{"formula": "Ta3RuRh2", "sg": "P4/mmm", "xc": "r²SCAN", "real part of the relative permittivity at 633 nm": 7.0, "optical dielectric constant (imaginary part, 633 nm)": 24}
{"formula": "La₂PtCu₃", "sg": "Fmmm", "xc": "r²SCAN", "real part of the relative permittivity at 633 nm": -3.4, "optical dielectric constant (imaginary part, 633 nm)": 7.5}
{"formula": "Mg4PdAg", "sg": "P4/mmm", "xc": "r²SCAN", "real part of the relative permittivity at 633 nm": -9.6, "optical dielectric constant (imaginary part, 633 nm)": 20}
{"formula": "Y4Rh2Pd", "sg": "I-42d", "xc": "r²SCAN", "real part of the relative permittivity at 633 nm": 0.93, "optical dielectric constant (imaginary part, 633 nm)": 25}
{"formula": "Fe3Al", "sg": "P2/m", "xc": "r²SCAN", "real part of the relative permittivity at 633 nm": -3.7, "optical dielectric constant (imaginary part, 633 nm)": 18}
{"formula": "AcAl2", "sg": "P6/mmm", "xc": "r²SCAN", "real part of the relative permittivity at 633 nm": 8.9, "optical dielectric constant (imaginary part, 633 nm)": 15}
{"formula": "Cu₇Cd₄As", "sg": "Pnnm", "xc": "r²SCAN", "real part of the relative permittivity at 633 nm": -12, "optical dielectric constant (imaginary part, 633 nm)": 22}
{"formula": "HfZr₂Sn", "sg": "P4/mmm", "xc": "r²SCAN", "real part of the relative permittivity at 633 nm": -3.8, "optical dielectric constant (imaginary part, 633 nm)": 13}